DFT results

| crystal | symmetry | system | theory | remark | result |
|---|---|---|---|---|---|
| amorphous indium gallium zinc oxide with an atomic ratio of In:Ga:Zn = 2:2:1 | - | Ga atom (bonded to 6 O; 3.76 Å from the defect) at interstitial H (charge -1; as H on metal; nearest metals Zn at 1.9 Å, In at 1.9 Å, In at 2.1 Å, In at 3.2 Å and In at 3.3 Å) | LAK on r2SCAN geometries | such values missed their lab check; a learned potential made the glass; usually not the lowest form at this charge | ⁷¹Ga QCC (C_Q) 9.2 MHz |
| (100) surface of β-ZrF4 with one ZrF4 unit added | - | reaction Zr(C2H5)3* + F* → ZrF(C2H5)3(g) at the added Zr atom (originally bonded to 6 F), cell area 1.54 nm² | HSE06-D3(BJ)//r2SCAN+rVV10 | not checked against measurements | E_des of the etch product 1.85 eV |
| clean TiN(100) | - | N atom (bonded to 2 C and Zr, and to Ti of the surface; one of 3 alike) of intact adsorbed Zr(NMe2)4, areal coverage of 0.86 per square nanometer | RPBE ΔSCF on r2SCAN+rVV10 geometries | its lab check passed, but had no case like this; the hole is probably overscreened in this small cell | N 1s core-level binding energy relative to EF (calibrated against one experimental peak) 399.07 eV; N 1s binding energy shift relative to the substrate peak 1.85 eV |
| amorphous Si3N4 with 4.3 NH2 and 4.3 NH per nm², carrying the product of N-H* + MoF6 → N-MoF5* + HF | - | reaction MoF5* + H2 → MoHF4* + HF, 1.16 nm² cell | rev-vdW-DF2//r2SCAN+rVV10 | not checked against measurements; its edge-sharing tetrahedra may be unusually reactive; one patch of a glass that a learned potential made; the precursor's own reaction is doubtful; the saddle may be that of another motion; the slab has a lower form | transition-state energy relative to the adsorbed state 0.95 eV; energy of the transition state with respect to the separated reactants 0.86 eV |
| Zn(Me-amd) adsorbed on Rh(111) | - | Me-amd: N,N'-dimethylacetamidinate | RPBE//rev-vdW-DF2 | the same calculation in rev-vdW-DF2 missed its lab check | energy of formation from Zn(s), CH4(g), NH3(g) and H2(g) 5.05 eV |
| tetragonal TaTiN2 | I41/amd, #141 | vacancy-assisted cobalt migration, ordered compound, not a random alloy, X_N–V_N pair (X = migrating atom) | PBEsol on r2SCAN geometries | not checked against measurements | Eb(solute–vacancy), with Eb > 0 for attraction 0.54 eV |
| cubic RhSi | P213, #198 | isolated [110] wire in vacuum, 1.16 nm in diameter,, 54-atom Rh27Si27 repeat unit, axial transport at 300 K | PBEsol on rescaled r2SCAN geometries | not checked against measurements | ballistic conductance G with a rigid -0.2 eV shift of the Fermi level 1.88 G₀; ballistic conductance G with a rigid -0.1 eV shift of the Fermi level 2.47 G₀; ballistic conductance G with a rigid +0.1 eV shift of the Fermi level 2.56 G₀; ballistic conductance G with a rigid +0.2 eV shift of the Fermi level 2.27 G₀ |
| monoclinic HfO2 | P21/c | P on O's site, on the 4e site with 3 Hf + 1 O neighbours at a mean 2.19 Å | G₀W₀@r2SCAN + r2SCAN relaxation energies | the host's gap may be too narrow; not converged with the cell's size; not checked against measurements | (3+/+) level relative to the valence band maximum 2.98 eV; (+/−) level relative to the valence band maximum 3.62 eV |
| single Ta adatom on clean TaC(100) | - | - | rev-vdW-DF2 | the same calculation in r2SCAN+rVV10 missed its lab check on metal adatoms | adsorption energy referenced to the isolated gas-phase atom (negative if bound) -5.282 eV |
| the reaction SiH2I2* → SiH2I* + I* on Si-terminated C54-TiSi2(111) precovered with 17.6 Ti per nm² | - | 1.36 nm² cell | r2SCAN+rVV10//rev-vdW-DF2 | the same calculation in rev-vdW-DF2 missed its lab check on clean surfaces' barriers; no saddle, as the path falls straight to the products; a reactant or product has no intact minimum; further bonds break past the saddle | E_max of the proposed path vs. gas-phase reactant -5.54 eV |
| amorphous Ta2O5 with 4.7 OH/nm² | - | dimethylbis(methylcyclopentadienyl)hafnium adsorbed, A = 1.27 nm², P = 10 Pa | transition-state theory on r2SCAN+rVV10 | not checked against measurements; one patch of a glass that a learned potential made; the slab has a lower form | log10 of the equilibrium fractional coverage by the intact molecule at 250 °C, ignoring reactions -1.6 |
| the gas-phase reaction AlH3(NHMe2) → AlH3 + HNMe2 | - | - | ωB97M(2)//PBE0-D3(BJ) | this method missed its lab check | bond dissociation energy at 298 K (as an enthalpy) 135.1 kJ mol⁻¹ |
| gaseous RuF4⁻ | - | quartet, anion of: ruthenium tetrafluoride | ωB97X-D3(BJ) | - | Ru–F distance (center to ligand) 1.894 Å; min ∠F-Ru-F 90 °; largest F–Ru–F bond angle 180 ° |
| amorphous In-Ga oxide (In:Ga = 1:2) | - | Ga atom (bonded to 4 O; 3.28 Å from the defect) at an O vacancy holding one H (charge +1; as H on metal; the missing O was bonded to 4 In; nearest metals In at 2.1 Å, In at 2.2 Å, In at 2.3 Å, Ga at 3.3 Å and In at 3.6 Å) | DFT (r2SCAN) | such values missed their lab check; a learned potential made the glass | ⁷¹Ga QCC (C_Q) 4.5 MHz; ηQ 0.44 |
| isolated neutral As–Zr atom pair | - | classical trajectories on the repulsive branch of the lowest potential curve found, at the stated c.m. energy | scalar-relativistic PBE0 | not checked against measurements | σm at 100 eV 4.52 Å²; σm at 300 eV 2.78 Å²; σm at 1000 eV 1.47 Å²; σm at 3000 eV 0.789 Å² |
| freestanding Hf0.5Zr0.5O2 membrane with (111) faces and 5 cation layers, derived from the polar oIII polymorph (Pca2_1) | - | polarization along the c axis, alternating Hf/Zr layers, coverage of 3 H2O per 45 Å² on each surface | r2SCAN+rVV10 | not checked against measurements; includes the effect of the field from its faces' net charge | excess stress per surface in the direction of the 7.14 Å cell edge (positive values tensile) -1.08 N/m; half the slab's total excess 2D stress perpendicular to the 7.14 Å lattice vector (tensile positive) -0.17 N/m; magnitude of the excess stress σxy per face (x along the 7.14 Å cell edge) 0.35 N/m |
| amorphous SiO2 with 4.1 OH/nm² | - | reaction O-H* + MoO2Cl2 → O-MoO2Cl* + HCl at a full inhibitor layer of butanoic acid (bound by nPrCOOH + OH* → C4H7O2* + H2O; 3.4 per nm²), supercell area of 1.45 nm² | HSE06-D3(BJ)//r2SCAN+rVV10 | not checked against measurements; one patch of a glass that a learned potential made; the separated products may be too high; the slab has a lower form | reaction energy including product desorption, relative to the separated reactants 0.66 eV |
| amorphous In-Ga-Zn oxide (In:Ga:Zn = 1:3:2) | - | Ga atom (bonded to 4 O; 3.81 Å from the defect) at an O vacancy (charge 0; the missing O was bonded to 1 In and 2 Ga; nearest metals Ga at 1.5 Å, Ga at 1.6 Å, In at 2.7 Å, Zn at 3.3 Å and In at 3.5 Å) | DFT (r2SCAN) | not checked against measurements; a learned potential made the glass; with the core hole its sign may differ | Ga 1s binding energy shift in the initial-state approximation, relative to the Ga mean in the pristine film 0.23 eV; initial-state ΔBE(Ga 1s) vs. the same atom without the defect -0.07 eV |
| gas-phase dissociative electron attachment e⁻ + tBuOH → OtBu + H⁻ | - | parent molecule: tert-butanol | B2GP-PLYP-D3(BJ)//ωB97X-D3(BJ) | not checked against measurements | thermodynamic threshold (T = 0 K) 3.91 eV |
| SiO2 on a Si(110) substrate | - | Si dangling bond (backed by three Si, a centre of the Pb family) with added F near the interface, located in Si, interface 2 at a distance of 0.8 Å | hybrid DFT (HSE06) | one site in one model; the site was built around H, so may be tight; a lower structure may be missing; not checked against measurements | binding energy (positive = bound) relative to interstitial F located 7.8 Å into the Si, with the Fermi level at the Si valence band maximum 2.09 eV; energy released on capture of an interstitial F atom from 7.8 Å inside the Si with the Fermi level midway between the VBM and CBM of Si 2.82 eV; binding energy Eb vs. F_i located 7.8 Å into the Si (EF at the Si CBM, positive = bound) 2.76 eV |
| zinc blende SiGe | - | substitutional technetium impurity at the silicon site (TcSi), ordered alloy, total magnetic moment 1 μB for q = 0 and 0 μB for q = -1 | DFT (r2SCAN) | this method missed its lab check | (0/−) level relative to the valence band maximum 0.22 eV; (0/−) level's depth below the conduction band minimum 0.55 eV |
| sublimation 1/2 Y2(C2H12B2N)6(s) → YB6C6H36N3(g) (C2H12B2N has SMILES [BH3-][N+]([BH3-])(C)C) | - | molecular crystal, space group Pna21, 4 formula units per primitive cell | r2SCAN+rVV10//rev-vdW-DF2 | the same calculation in rev-vdW-DF2 missed its lab check on differences between like compounds | sublimation energy excluding zero-point and thermal contributions 201.3 kJ mol⁻¹; heat of sublimation at 298 K (approximated as static energy − 2RT) 196.3 kJ mol⁻¹ |
| bare monoclinic ZrO2(-111) | - | ordered monolayer of the sulfonic acid C8H18O3S (R-SO3H → RSO3* + H*, R = octyl, H* on a surface anion), 2.25 molecules per nm², 1 per cell | BEEF-vdW on rev-vdW-DF2 geometries | this kind of calculation missed its lab check; such changes were mostly too negative | work function shift ΔΦ on coating (vacuum-level step, excluding band bending) -1.03 eV |
| one HCl molecule on free-standing graphene with a six-atom hole (one ring) whose 6 rim atoms are replaced by O | - | - | HSE06-D3(BJ) on r2SCAN+rVV10 geometries | r2SCAN+rVV10 missed its lab check on the few such cases measured | adsorption energy at the physisorption minimum (negative for binding) -0.276 eV |
| clean Si(100) (p(2×2), buckled dimers) | - | one impact of a neutral 15 eV Ar atom, incident along the normal, on a line that passes 1.79 Å from Si at the top and 0.84 Å from Si 1.4 Å below the top, slab at 0 K, at the moment of the greatest force on the projectile | PBEsol on r2SCAN geometries | not checked against measurements; one trajectory, not a mean | E_pot relative to the resting slab plus the isolated projectile 5.14 eV |
| monoclinic ZnGaInO4 | P2/m, #10 | defect pair of a substitutional lithium impurity at the zinc site and a hydrogen interstitial (Li_Zn–H_i), Ga and Zn ordered in rows, charge +1, spin 1/2, about C1 symmetry, nucleus: O with 2 Ga at 1.97 to 1.98 Å and 1 Li at 2.01 Å, with the most spin | PBEsol on HSE06 geometries | - | ¹⁷O hyperfine coupling (Axx + Ayy + Azz)/3 -18.6 MHz; A_dip(¹⁷O) (A∥ = A_iso + 2A_dip) -62.2 MHz; nuclear quadrupole coupling constant of ¹⁷O -3.54 MHz; N↑ − N↓ in the atom's Voronoi cell 0.414 electrons |
| gas-phase ion-pair formation e⁻ + AlEtCl → AlEt⁺ + Cl⁻ + e⁻ | - | - | PBE0-D3(BJ)//ωB97X-D3(BJ) | not checked against measurements | thermodynamic threshold (T = 0 K) 7.60 eV |
| an isolated pair of neutral Y and Cs atoms | - | lowest electronic state found, the interaction energy over the bare nuclei's repulsion | scalar-relativistic r2SCAN | not checked against measurements | screening function at an interatomic distance of 2.4 Å 0.000149; screening function at an interatomic distance of 2.6 Å 6.2e-05; screening function at an interatomic distance of 2.8 Å 1.03e-05; screening function at an interatomic distance of 3 Å -2.23e-05; screening function at an interatomic distance of 3.25 Å -4.64e-05 |
| gaseous GaCl2(OPh) | - | name: dichloro(phenoxo)gallium | ωB97M-V//ωB97X-D3(BJ) | - | E(cation//cation) − E(cation//neutral) -0.48 eV; E(anion//anion) − E(anion//neutral) -1.54 eV |
| HfO2 (polar orthorhombic, Pca2_1) with Ce on 6.25% of cation sites, dopants filling adjacent cation planes in turn, the planes perpendicular to the orthorhombic c axis of the polar phase | - | Hf30Ce2O64 cell at zero stress, coherent polarization reversal via the tetragonal structure | DFT-PBEsol | the same calculation in r2SCAN+rVV10 missed its lab check; real films switch at far lower fields | Ec,int from the path's maximum slope, forward direction 15.0 MV/cm; intrinsic coercive field from max. dE/dP along the path, backward switching 15.3 MV/cm |
| dissociative attachment process e + RuH2(PF3)3 → H + RuH(PF3)3⁻ in the gas phase | - | - | B2GP-PLYP-D3(BJ)//ωB97X-D3(BJ) | not checked against measurements | thermodynamic threshold (T = 0 K) -0.14 eV |
| Cu monomer on Mo(110) with a quarter of the first-layer atoms replaced by Mg | - | - | r2SCAN+rVV10 | not checked against measurements; the added element's arrangement is assumed | activation energy for adatom hopping along the easiest direction 0.719 eV |